At the DFT-HSE06 level, a ruthenium interstitial in 4H-carborundum (μ_tot(q = +1) = 1 μB, μ_tot(q = 0) = 0 μB, q = +1 in a metastable atomic configuration) (remark: one charge is never the lowest (negative U); such barriers missed their lab check, and real ones can be far lower) shows an electron capture barrier Eb (classical, CCD, initial charge state q = +1) of 0.69 eV, an electron capture barrier from Marcus theory (initial charge state +1) of 0.79 eV and an activation barrier for capture of a hole at charge 0, Marcus model of 0.62 eV.
At the DFT-HSE06 level, strontium substituting for zirconium in monoclinic zirconium(IV) oxide (μ_tot(q = 0) = 0 μB, μ_tot(q = -1) = 1 μB, q = 0 in a metastable atomic configuration) (remark: one charge is never the lowest (negative U); the carrier changes its orbital on the way; the host also self-traps holes; such barriers missed their lab check, and real ones can be far lower) shows a classical barrier for hole capture at charge state -1 (configuration-coordinate diagram) of 0.24 eV.
At the DD-r2SCAN level, chlorine substituting for nitrogen in 2H-aluminium nitride (μ_tot(q = +1) = 1 μB, μ_tot(q = 0) = 0 μB, q = 0 in a metastable atomic configuration) (remark: such barriers missed their lab check, and real ones can be far lower) shows an electron capture barrier Eb (classical, CCD, initial charge state q = +1) of 0.02 eV and an electron capture barrier from Marcus theory (initial charge state +1) of 0.02 eV.
At the DFT-r2SCAN level, N on O's site in HfZrO4 (Pc) (on the O site with 2 Hf + 1 Zr neighbours at a mean 2.11 Å, net spin 1 μB at charge +2 and 0 μB at charge +1, in a metastable form at charge +1) (remark: the host also self-traps holes; from an extrapolated curve; such barriers missed their lab check, and real ones can be far lower) shows a classical barrier for hole capture at charge state +1 (configuration-coordinate diagram) of 0.01 eV.
At the DFT-HSE06 level, arsenic substituting for oxygen in cubic diindium trioxide (total magnetization (μB): 1 for q = +4, 0 for q = +3) (remark: it has rearranged away from the named sites; one charge is never the lowest (negative U); from an extrapolated curve; such barriers missed their lab check, and real ones can be far lower) shows an electron capture barrier Eb (classical, CCD, initial charge state q = +4) of 0.02 eV.
At the DFT-HSE06 level, phosphorus substituting for nitrogen neighboring a hydrogen interstitial in wurtzite gallium mononitride (No. 186) (μ_tot(q = 0) = 1 μB, μ_tot(q = -1) = 0 μB, q = -1 in a metastable atomic configuration) (remark: one charge is never the lowest (negative U); such barriers missed their lab check, and real ones can be far lower) shows an electron capture barrier Eb (classical, CCD, initial charge state q = 0) of 0.05 eV, an electron capture barrier from Marcus theory (initial charge state 0) of 0.03 eV, a classical barrier for hole capture at charge state -1 (configuration-coordinate diagram) of 1.36 eV and an activation barrier for capture of a hole at charge -1, Marcus model of 0.30 eV.
According to HISS, zinc at a substitutional site neighboring an oxygen interstitial in diamond cubic elemental silicon (No. 227) (μ_tot(q = 0) = 0 μB, μ_tot(q = -1) = 1 μB, q = 0 in a metastable atomic configuration) (remark: from an extrapolated curve; such barriers missed their lab check, and real ones can be far lower) has an electron capture barrier Eb (classical, CCD, initial charge state q = 0) of 0.02 eV.
According to DFT-HSE06, nitrogen substituting for oxygen neighboring an oxygen monovacancy in beta-gallium sesquioxide (O sites with 4 Ga ligands, mean bond length 2.01 Å, and 3 Ga ligands, mean bond length 1.87 Å, net spin moment 0 μB when the charge is +3 and 1 μB when it is +2) (remark: a lower electronic state was found; the pair isn't bound at some charges; the host also self-traps holes; such barriers missed their lab check, and real ones can be far lower) has a classical barrier for hole capture at charge state +2 (configuration-coordinate diagram) of 0.41 eV.
At the HISS level, gallium substituting for aluminum neighboring an oxygen monovacancy in alpha-aluminum(III) oxide (No. 167) (total magnetization (μB): 0 for q = 0, 1 for q = -1) (remark: such barriers missed their lab check, and real ones can be far lower) shows an electron capture barrier Eb (classical, CCD, initial charge state q = 0) of 0.00 eV and an electron capture barrier from Marcus theory (initial charge state 0) of 0.00 eV.
At the DFT-HSE06 level, tantalum substituting for germanium in rutile germanium(IV) oxide (total magnetization (μB): 0 for q = +1, 1 for q = 0) (remark: such barriers missed their lab check, and real ones can be far lower) shows an electron capture barrier Eb (classical, CCD, initial charge state q = +1) of 0.13 eV and an electron capture barrier from Marcus theory (initial charge state +1) of 0.13 eV.
At the HISS level, a tungsten interstitial in m-hafnium(IV) oxide (total magnetization (μB): 0 for q = +4, 1 for q = +3) (remark: the spin is unsure; a lower electronic state was found; an unsure charge correction; such barriers missed their lab check, and real ones can be far lower) shows an electron capture barrier Eb (classical, CCD, initial charge state q = +4) of 1.96 eV and an electron capture barrier from Marcus theory (initial charge state +4) of 1.67 eV.
According to DFT-r2SCAN, fluorine substituting for oxygen neighboring tin substituting for silicon in low quartz (silicon(IV) oxide) (μ_tot(q = 0) = 1 μB, μ_tot(q = -1) = 0 μB, q = -1 in a metastable atomic configuration) (remark: it has rearranged away from the named sites; such barriers missed their lab check, and real ones can be far lower) has an electron capture barrier Eb (classical, CCD, initial charge state q = 0) of 0.82 eV, an electron capture barrier from Marcus theory (initial charge state 0) of 0.51 eV, a classical barrier for hole capture at charge state -1 (configuration-coordinate diagram) of 2.24 eV and an activation barrier for capture of a hole at charge -1, Marcus model of 1.19 eV.